gas-phase reaction Pb(NEt2)4 → Pb(NEt2)3 + NEt2 by PBE0-D3(BJ) -> Pb-N bond distance to the departing ligand in the reactant complex 2.160 Å, overall Wiberg-Mayer bond order between the leaving ligand and the rest of the complex 0.73, relaxed force constant of the dissociating bond 180 N/m, q_Bader(LG), reactant (LG = leaving group) -0.43 e, bond snapping energy (electronic, unrelaxed fragments) 174 kJ mol⁻¹
Cu-Al compound CuAl₂ [No. 140], Cr_Cu center by optB86b-vdW on r2SCAN geometries -> Cr magnetic moment 1.86 Bohr magnetons
polar dissociation of an isolated Si(SiH₃)F molecule to SiF⁺ and SiH₃⁻ by electron impact by CCSD(T)//ωB97X-D3(BJ) (remark: not checked against measurements) -> thermochemical onset at 0 K 8.37 eV
interstitial B in the subsurface of Co/Si-terminated CoSi(100), 1.3 B atoms/nm², most stable site up to 2.15 Å deep by r2SCAN+rVV10 on rescaled rev-vdW-DF2 geometries (remark: the same calculation in rev-vdW-DF2 missed its lab check on pure metals; the slab may have a lower magnetic state; a host atom moved far off its site; metastable, as a structure with a displaced host atom lies lower; reference state: run without spin, though it may be magnetic) -> energy relative to adsorbed B 0.54 eV
polar o-Hf₀.₅Zr₀.₅O₂ with 6.25% of the cations replaced by Ga and 1.56% of the O sites left vacant as compensation, (001) film at -3% biaxial strain, one quasi-random Hf15Zr15Ga2O63 cell, single domain, axis 1 the long one and 3 along the polarization as counted from fluorite by PBEsol (remark: not checked against measurements) -> second-order elastic constant C11 422 GPa, second-order elastic constant C22 394 GPa, second-order elastic constant C33 424 GPa, second-order elastic constant C23 165 GPa, second-order elastic constant C13 133 GPa, second-order elastic constant C12 213 GPa
diamond cubic Si [No. 227], Fᵢ–Au_Si, charge +1, spin 1/2, about Cs symmetry, nucleus: Si with 3 Si at 2.34 Å and 1 Au at 2.46 Å, with the most spin by HSE06 -> spin density integrated over the atom's Voronoi cell 0.296 electrons, PAW-sphere s spin population of the atom 0.012 electrons, atomic p spin population ρp (PAW sphere) 0.118 electrons
monoclinic HfO₂, Y_Hf center, charge 0, spin 1/2, about C1 symmetry, nucleus: O with 2 Hf at 1.99 to 2.10 Å and 1 Y at 2.16 Å, 2.9 Å from the atom with the most spin by DD-PBE0 on HSE06 geometries (remark: a lower, rearranged state exists) -> Fermi contact hyperfine coupling a_iso of ¹⁷O -4.86 MHz, oxygen-17 anisotropic hyperfine constant b, defined by A∥ = a + 2b -4.83 MHz, nuclear quadrupole coupling constant of ¹⁷O -0.99 MHz, spin density integrated over the atom's Voronoi cell 0.026 electrons
a Si dangling bond (backed by three Si) with N in place of the Si near the interface of HfO2 on Si(001), 0.7 Å into the Si from interface 2, the lower (001) face of Si against HfO2 by HISS (remark: one site in one model; one charge is only metastable; its depth differs with its charge; the same calculation in HSE06 missed its lab check) -> ε(0/-1) − E_VBM, Si 1.97 eV, ε(0/-2) − E_VBM, Si 1.58 eV
dissociative electron attachment to gas-phase Mo(CO)₅(N₂) producing Mo(CO)₄(N₂)⁻ and CO by B2GP-PLYP-D3(BJ)//ωB97X-D3(BJ) (remark: not checked against measurements) -> thermochemical onset at 0 K -0.07 eV
dissociative ionization of gaseous W(CO)₃(PH₃) to W(CO)₂(PH₃)⁺ + CO + 2e⁻ by electron impact by B2GP-PLYP-D3(BJ)//ωB97X-D3(BJ) (remark: not checked against measurements; a ground state's spin is unsure) -> thermochemical onset at 0 K 9.69 eV
hydroxylated α-cristobalite SiO₂(101) with 4.9 single silanols per nm², etch step (*O)2SiF2 + HF(g) + H2O(g) → (*O)SiF3 + *OH + H2O(g) (HF breaking the Si-O back bond, with H2O as the proton's relay; once the site has reacted with 1 HF), 1.63 nm² cell by rev-vdW-DF2//r2SCAN+rVV10 (remark: not checked against measurements) -> total binding energy of the two co-adsorbed molecules before reaction (negative if bound) -1.24 eV, energy change of reaction, separated reactants to products after desorption -0.30 eV, overall reaction energy at the most favorable site found, separated reactants to separated products -0.44 eV, reaction energy to the adsorbed products, referenced to the separated reactants, excluding desorption -0.90 eV, desorption energy of the volatile product 0.60 eV
*CH₃CHC(O)CCHCHC + *O → *CH₃CC(O)CCHCHC + *OH on Ir(111) by r2SCAN+rVV10//rev-vdW-DF2 (remark: not checked against measurements) -> ΔrE for separately adsorbed species 0.18 eV
zinc-blende BP [No. 216], C_P center, charge -1, no free-carrier scattering by r2SCAN + T-matrix and Boltzmann transport (remark: this method missed its lab check on dopants that give free carriers) -> lattice heat conductivity for 1 × 10¹⁷ defects per cubic centimetre at room temperature 473 W/mK, kL (300 K, defect conc. 1e18 cm⁻³) 471 W/mK, kL (300 K, defect conc. 1e19 cm⁻³) 456 W/mK, lattice thermal conductivity at room temperature for a defect concentration of 1 × 10²⁰ cm⁻³ 365 W/mK, phononic thermal conductivity at room temperature with 1 × 10²¹ defects per cubic centimetre 184 W/mK
oxidative attack of aqueous HO₂⁻ on the Si–Ge bond of the SiH₂(OH)–Ge(SiH₃)₃ cluster model of SiGe, 3 further explicit waters, etchant at 1 mol/L, multistep oxidation by PBE0-D3(BJ)/SMD//B3LYP-D4 (remark: this method missed its lab check) -> Gibbs energy change ΔG for forming the prereaction complex from the separated reactants at 25 °C -14.3 kJ mol⁻¹, free energy of the Si–O bond-forming transition state TS1 relative to the isolated reactants at 25 °C 27.0 kJ mol⁻¹, ΔG of the adduct intermediate with respect to the separate reactants at 25 °C -11.1 kJ mol⁻¹, Gibbs free energy change from the free reactants to the second transition state (Ge–O bond forms as the Si–Ge and O–O bonds break and hydrogen is transferred) at 25 °C 1.7 kJ mol⁻¹, relative Gibbs energy of the post-reaction complex (25 °C, separated reactants as zero) -421.3 kJ mol⁻¹
3C-SiC, V_C–N_C, 3C polytype, charge 0, spin 1/2, about Cs symmetry, nucleus: C with 4 Si at 1.87 to 2.02 Å, 3.43 Å from the atom with the most spin, mean of 2 alike by HSE06 -> principal ¹³C hyperfine coupling constant of smallest magnitude 36.5 MHz, A(¹³C) principal value (second largest in magnitude) 36.8 MHz, largest-magnitude principal value of the ¹³C hyperfine tensor 50.9 MHz, core polarisation term of the ¹³C isotropic HFCC -4.56 MHz
h-BN, Hᵢ center, at the measured lattice, charge +1, C3v symmetry by r2SCAN -> H-N bond distance at the defect site 1.040 Å, H···N distance from the defect H atom to the nearest acceptor it points toward 2.502 Å, total spin moment m_spin 0 Bohr magnetons
intermediate species in the vapor-phase ligand exchange of RuF₅ with AlCl₃ producing RuClF₄ and AlCl₂F, quartet, with both the old and the new bonds, off the path by r2SCAN-D4//ωB97X-D3(BJ) (remark: not checked against measurements; spin-contaminated) -> H − H(separated reactants) at 298 K -204.7 kJ mol⁻¹
Al-terminated θ-CuAl2(110) / MnP-type NiSi(010) junction, listed from the bottom up, matched at 4:3 surface cells, strained by up to 2.5%, each crystal's close-packed rows turned from the last one's by 13° by r2SCAN (remark: an idealized interface) -> interlayer spacing (between the lower CuAl2 and the upper NiSi) 1.38 Å, shortest Al–Si bond length across the CuAl₂(bottom)/NiSi(top) interface 2.63 Å, shortest Al–Ni bond length across the CuAl₂(bottom)/NiSi(top) interface 2.33 Å, shortest Cu–Si bond length across the CuAl₂(bottom)/NiSi(top) interface 2.25 Å, shortest Cu–Ni bond length across the CuAl₂(bottom)/NiSi(top) interface 2.54 Å
amorphous indium gallium zinc oxide with an atomic ratio of In:Ga:Zn = 1:1:2, O atom (bonded to 2 In and 1 Zn; 3.98 Å from the defect) at interstitial H (charge -1; as H on metal; nearest metals Zn at 1.8 Å, In at 1.9 Å, Zn at 2.9 Å, Ga at 3.0 Å and Zn at 3.2 Å) by r2SCAN (remark: such values missed their lab check; a learned potential made the glass; usually not the lowest form at this charge) -> C_Q(¹⁷O) 3.99 MHz, electric field gradient asymmetry parameter 0.44
amorphous phase of InGaZnO₄, reaction In-O + H2O → In-OH + H-O of one molecule with one In-O bond, mean over 3 typical bonds by r2SCAN+rVV10 (remark: barely checked against measurements; a learned potential made the glass; probably about 0.2 eV too low, to judge by coupled cluster on molecules; the search is unsure in glasses with a metal; at some sites the attacked bond doesn't fully break; a higher saddle may lie on the way; at some sites a higher saddle may lie on the way) -> relative TS energy ΔETS (w.r.t. the gas-phase reactant and guest-free glass) 1.13 eV
clean Ge(001)-2x1, reaction SiCl2(g) → SiCl2* (addition to dangling bonds; the Si atom bridges the two sites) at neighbouring atoms of two dimers in one row (bare Ge and bare Ge), 2.56 nm² cell by r2SCAN+rVV10 (remark: this method missed its lab check on barriers; no saddle was found) -> energy barrier measured from the start of the path 0.00 eV
Langmuir–Hinshelwood step HCl* + O* → OH* + Cl* on Si-terminated Mo₅Si₃(110) by rev-vdW-DF2 -> r(Cl···H) of the scissile bond in the transition structure 1.52 Å, H···O distance in the TS geometry (bond making) 1.27 Å, imaginary frequency of the transition state (magnitude, rigid slab) 552 cm^-1, Bader charge on the adsorbate in the transition state (net) -1.39 e, ZPE correction to the forward barrier -0.03 eV
gaseous WCl4⁺, doublet, cation of: tungsten tetrachloride by ωB97X-D3(BJ) -> W–Cl distance (center to ligand) 2.176 Å, smallest Cl–W–Cl valence angle 107 deg, ∠(Cl–W–Cl)_max 115 deg
monoclinic P21/c phase of HfO₂ with 12.5% of its cations replaced by silicon atoms grouped on neighbouring sites, stress-free, Hf28Si4O64 cell by r2SCAN+rVV10 (remark: not checked against measurements; the monoclinic phase is strongly distorted) -> bulk modulus K (VRH) 188 GPa, isotropic aggregate shear modulus, (GV + GR)/2 82 GPa